Simulation summary

Si(100)-(2×1):H,OH with one of each on every dimer and all OH along the same edge of the row, C atom (in C3H7O; bonded to 3 H and C; one of 2 alike) of reacted acetone (turned into C3H7O (with H from the slab, on Si)), coverage 0.85 × 10¹⁴ cm⁻² by HSE06 ΔSCF on r2SCAN+rVV10 geometries (remark: not checked against measurements; other products may be lower) → core-level C 1s binding-energy shift (relative to C bonded to 3 H and C in gaseous acetone) -2.07 eV
adsorbate-free Rh(111), C atom (bonded to 3 H and N, and to Rh of the surface) of intact adsorbed Ta(NMe2)5, coverage 1.01 × 10¹⁴ cm⁻² by r2SCAN ΔSCF on r2SCAN+rVV10 geometries (remark: not checked against measurements; at best metastable, as a reacted form is lower) → C 1s BE shift (adsorbate-free surface WF added, ref. C bonded to 3 H and N in PDMAT gas) -0.55 eV, initial-state part of the C 1s shift (relative to C bonded to 3 H and N in gaseous Ta(NMe2)5, after adding the adsorbate-free surface's work function) 2.17 eV, final-state (screening) part of the C 1s shift (relative to C bonded to 3 H and N in gaseous Ta(NMe2)5, after adding the adsorbate-free surface's work function) -2.72 eV